Calculated properties

| Formula | Case | Method | E_vac − EF [eV] |
|---|---|---|---|
| NbWTe4 | two-dimensional structure | DFT (PBE) | 4.96 |
| VSnSe4 | sheet, +2% uniaxial strain in its plane, at right angles to a shortest lattice vector, other dimensions held | WC | 5.70 |